Formula & Space group & Theory & Result \\
\hline
ScMn12 & I-4m2, #119 & DFT-r2SCAN & mean Bader charge (Sc) 1.57 e; mean Bader charge (Mn) -0.13 e \\
MgTi2(PO4)3 & R-3c, #167 & r²SCAN+U & mean Bader charge (Mg) 1.80 e; mean Bader charge (Ti) 2.34 e; mean Bader charge (P) 3.91 e; mean Bader charge (O) -1.52 e \\
MgIn2S4 & P4122, #91 & DFT-r2SCAN & mean Bader charge (Mg) 1.70 e; mean Bader charge (In) 1.43 e; mean Bader charge (S) -1.14 e \\
C15H16O2S & P-1, #2 & r²SCAN+rVV10 & mean Bader charge (C) 0.07 e; mean Bader charge (H) 0.07 e; mean Bader charge (O) -1.20 e; mean Bader charge (S) 0.29 e \\
CaNbSi2O7 & C2, #5 & DFT-r2SCAN & mean Bader charge (Ca) 1.64 e; mean Bader charge (Nb) 2.58 e; mean Bader charge (Si) 3.33 e; mean Bader charge (O) -1.55 e \\
K2NaCeCl6 & P21/c, #14 & r²SCAN+U & mean Bader charge (K) 0.88 e; mean Bader charge (Na) 0.89 e; mean Bader charge (Ce) 2.09 e; mean Bader charge (Cl) -0.79 e \\
CsPHS3 & Cm, #8 & r²SCAN+rVV10 & mean Bader charge (Cs) 0.84 e; mean Bader charge (P) 1.41 e; mean Bader charge (H) 0.19 e; mean Bader charge (S) -0.81 e \\
Co3TeO8 & P1, #1 & r²SCAN+U & mean Bader charge (Co) 1.62 e; mean Bader charge (Te) 3.46 e; mean Bader charge (O) -1.04 e \\